Calculated properties

Calculations on the (100) surface of tin germanide (SnGe2) [No. 12] (18.9 Å film, hydrogen-capped) with PBEsol yield a D(E) averaged from about 0.2 eV below to about 0.2 eV above EF of 0.022 states/eV per atom.

Calculations on a (100) thin film of calcium aluminum fluoride (Ca2AlF8) (about 13 Å thick (on the ordered crystal's own axes), with Mg for the outermost Ca) with r2SCAN yield a D(E) averaged from about 0.2 eV below to about 0.2 eV above EF of 1.116 states/eV per atom.

With r2SCAN+D3(BJ)-ATM, we obtain for the (100) surface of ZnIn5Ga4 intermetallic [No. 12] (8.4 Å film) (remark: doubtful) a D(E) averaged from about 0.2 eV below to about 0.2 eV above EF of 0.458 states/eV per atom.

With PBEsol, we obtain for the (11-20) surface of La2PtSe [P63/mmc] (10.3 Å film) a D(E) averaged from about 0.2 eV below to about 0.2 eV above EF of 0.753 states/eV per atom.

With HSE06, we obtain for a (11-20)-oriented Nb2Ti2C3N surface [No. 166] (6.2 Å film) a D(E) averaged from about 0.2 eV below to about 0.2 eV above EF of 0.358 states/eV per atom.

Calculations on Zr2RuZn intermetallic [No. 123] with HISS yield a D(E) averaged from about 0.2 eV below to about 0.2 eV above EF of 0.197 states/eV per atom.

Calculations on Fe2Co3Ni2 [R3m] with optPBE-vdW yield a D(E) averaged from about 0.2 eV below to about 0.2 eV above EF of 1.063 states/eV per atom, a spin polarisation near the Fermi level of -64.08 % and a maximum local spin moment of 2.452 μ_B.

Calculations on the (100) surface of La3Al2Sn2 intermetallic [No. 71] (4.4 Å film) with r2SCAN yield a D(E) averaged from about 0.2 eV below to about 0.2 eV above EF of 1.242 states/eV per atom.

With BEEF-vdW, we obtain for a (110) film of MgCu2In (about 11 Å thick, with Ag for the outermost Cu) a D(E) averaged from about 0.2 eV below to about 0.2 eV above EF of 0.291 states/eV per atom.

With PBEsol, we obtain for a (110)-oriented Sn3PdPt2La2Ca surface [No. 38] (7.9 Å film) (remark: doubtful) a D(E) averaged from about 0.2 eV below to about 0.2 eV above EF of 0.539 states/eV per atom.

Calculations on Pd2CaGeSi [No. 107] with r2SCAN+SOC yield a D(E) averaged from about 0.2 eV below to about 0.2 eV above EF of 0.496 states/eV per atom.

Calculations on the (100) surface of PtAu3In2 intermetallic [No. 12] (6.3 Å film) with LDA yield a D(E) averaged from about 0.2 eV below to about 0.2 eV above EF of 0.319 states/eV per atom.

Calculations on the (001) surface of lanthanum platinum germanide (LaPtGe2) [No. 63] (8.8 Å film) with HISS yield a D(E) averaged from about 0.2 eV below to about 0.2 eV above EF of 0.310 states/eV per atom.

With AM05, we obtain for the (10-10) surface of CaPtSn [P-62m] (6.4 Å film) a D(E) averaged from about 0.2 eV below to about 0.2 eV above EF of 0.429 states/eV per atom.

With PBEsol, we obtain for La2Ru2Al intermetallic [No. 71] a D(E) averaged from about 0.2 eV below to about 0.2 eV above EF of 0.653 states/eV per atom.

With HSE06, we obtain for elemental manganese (Mn) [No. 166] a D(E) averaged from about 0.2 eV below to about 0.2 eV above EF of 0.806 states/eV per atom and a mean Fermi velocity ⟨vF⟩ of 4.005 10⁵ m/s.